Computed values

According to LAK on r²SCAN geometries, an O atom (bonded to 1 In and 2 Zn at 1.90 to 2.05 Å) in amorphous In-Ga-Zn oxide (In:Ga:Zn = 1:2:1) (defect-free, quenched sample 1) (remark: such values missed their lab check; a learned potential made the glass) has a ¹⁷O C_Q of 3.48 MHz. According to transition-state theory on CCSD(T)//PBE0-D3(BJ), the gas-phase reaction TiCp2Me2 + H2O → TiCpMe2(OH) + CpH (remark: not checked against measurements; the barrier from the reactants' complex may be much higher) has a log10(k′/s⁻¹), with k′ the pseudo-first-order rate constant at 100 Pa co-reactant and 200 °C of -9.3, a log10(k′/s⁻¹), with k′ the pseudo-first-order rate constant at 100 Pa co-reactant and 300 °C of -7.2 and a log10(k′/s⁻¹), with k′ the pseudo-first-order rate constant at 100 Pa co-reactant and 400 °C of -5.6.